First-principles data

crystal, space group, method, E_f [eV atom⁻¹]
monoclinic Ca2TiGeO6, #14, r2SCAN meta-GGA, -2.98